DFT results

[MEAM (force field)] Fe₅Co₂MnNi₂ (space group P4/mmm), -2% uniaxial strain along [100]: energy relative to the unstrained cell = 0.824 meV/atom, uniaxial stress, positive in tension = -1.165 GPa
[SevenNet-0 (machine-learned potential)] cubic cesium lead chloride: formation energy = -1.6 eV/atom